DFT results

PBEsol on HSE06 geometries run on c-Si, C_i-Pt_Si associate, charge +1, spin 1/2, about Cs symmetry, nucleus: Si with 1 C at 1.84 Å, 3 Si at 2.33 to 2.44 Å and 1 Pt at 2.68 Å, 1.84 Å from the atom with the most spin finished: N↑ − N↓ in the atom's Voronoi cell = 0.017 electrons
HSE06 run on 4H-SiC, v_C-Ge_Si associate, 4H polytype, charge -1, spin 1/2, on the hexagonal site of C and the hexagonal site of Si, about C1 symmetry, nucleus: Si with 3 C at 1.91 to 2.02 Å and 1 Si at 2.56 Å, 2.96 Å from the atom with the most spin finished: N↑ − N↓ in the atom's Voronoi cell = 0.074 electrons, site-projected net spin of s character (PAW sphere) = -0.001 electrons, l = 1 component of the spin population in the atom's PAW sphere = 0.001 electrons, d-projected spin magnetization within the atom's PAW sphere = 0.015 electrons